Computed values

We ran r2SCAN on LaZnGe (#194) and found that its La-5d N(EF) per eV per La atom is 0.72, its La-4f N(EF) per eV per La atom is 0.037, its Zn-3d N(EF) per eV per Zn atom is 0.011, its Ge-4s N(EF) per eV per Ge atom is 0.006 and its Ge-4p N(EF) per eV per Ge atom is 0.10.
When Li₂MnCl₅ (#8) is calculated with r2SCAN+U, the splitting between the top valence band and the next same-spin band is 0.19 eV.
When Na₂Ge(OH)₆ (#148) is calculated with r2SCAN+rVV10 shifted to the HSE06 gap, the static index of refraction (electronic only) is 1.58, the high-frequency dielectric constant ε∞ is 2.49, the real refractive index (589 nm) is 1.59, the static electronic birefringence is 0.023, the birefringence at a wavelength of 589 nm is 0.023 and the Abbe's number is 67.
We ran HSE06 on LaZrTe3 (C2/m) and found that its calculated E_gap is 0.00 eV.